* Ti5WC3 (space group P3m1, No. 156): r²SCAN (remark: doubtful) density of states within about 0.2 eV of the Fermi level 0.710 states/eV per atom